Computed values

Task: estimate the DFT-r2SCAN result for a neutral Fe vacancy defect in AlFe3Sb3Ti3 in Imm2 (Fe-rich).
Answer: ΔEf 0.85 eV

Task: estimate the DFT-r2SCAN result for a neutral O vacancy defect in IrO4Ti in Pc (O-rich).
Answer: ΔEf 3.52 eV

Q: What does DFT-HSE06 give for a neutral O vacancy defect in CsNbO6Te in Imma (O-rich)?
A: The ΔEf is 2.19 eV.

Task: estimate the DFT-r2SCAN result for a neutral O vacancy defect in Ir4KO24Sr7Ta4 in P-4 (O-rich).
Answer: ΔEf 4.29 eV

Q: What does DFT-r2SCAN give for a neutral N vacancy defect in Al38N39V in P31m (N-rich)?
A: The ΔEf is 4.71 eV.

Task: estimate the DFT-r2SCAN result for a neutral O vacancy defect in Al3CuNd4O12 in P-1 (O-rich).
Answer: ΔEf 2.54 eV

Q: What does r2SCAN+U give for a neutral O vacancy in Rb6Fe6SnSi17O48 in P1 (O-rich)?
A: The ΔEf is 2.47 eV.

Q: What does DFT-r2SCAN give for a neutral Se vacancy defect in Bi2Se9Sr9Y2 in C2/m (Se-rich)?
A: The ΔEf is 5.02 eV.

Q: What does DFT-r2SCAN give for a neutral Fe vacancy defect in Co3FeGaGeTi2 in P4/nmm (Fe-rich)?
A: The ΔEf is 0.19 eV.

Q: What does DFT-r2SCAN give for a neutral O vacancy in monoclinic BaIrO3 in C2/m (O-rich)?
A: The ΔEf is 2.79 eV.

Q: What does DFT-r2SCAN give for a neutral Sn vacancy defect in Br2Cl36FHK8PbSn7Sr8 in P1 (Sn-rich)?
A: The ΔEf is -0.13 eV.

Task: estimate the DFT-PBEsol result for a neutral Al vacancy in Al7Zr18N12 in Pmma (Al-rich).
Answer: ΔEf 1.70 eV

Task: estimate the DFT-r2SCAN result for a neutral Ga vacancy in Co4PdGa2Al3 in P4/mmm (Ga-rich).
Answer: ΔEf 1.28 eV

Q: What does DFT-r2SCAN give for a neutral N vacancy defect in HfNTi in Pmn21 (N-rich)?
A: The ΔEf is 4.25 eV.

Task: estimate the DFT-r2SCAN result for a neutral Al vacancy defect in calcium dialuminate in C2/c (Al-rich).
Answer: ΔEf 12.50 eV

Task: estimate the DFT-r2SCAN result for a neutral O vacancy defect in alpha-sodium molybdate (O-rich).
Answer: ΔEf 5.30 eV